Calculated properties

N2 Ti1 V1 (R-3m)
functional: r2SCAN
shear modulus: 193.3 GPa
E: 468 GPa

Cr2N (dichromium nitride) (P-31m)
functional: PBEsol+DMFT at 600 K
percentage of magnetic-ion-derived states at the poorer edge of the DMFT gap Eg, reported as 0 if Eg is zero or set by a wide band: 0.00 %

Ni1 Pt1 Si2 (P2_1/m)
functional: PBEsol+DMFT at 600 K with a fixed double counting
percentage of magnetic-ion-derived states at the poorer edge of the DMFT gap Eg, reported as 0 if Eg is zero or set by a wide band: 0.00 %

Cd3SnP2S2 (P-4)
functional: r2SCAN+rVV10
ρ_calc: 4.81 g/cm^3
formation energy ΔEcp relative to the most competing phases: 5 meV atom⁻¹
E_coh: 3.06 eV per atom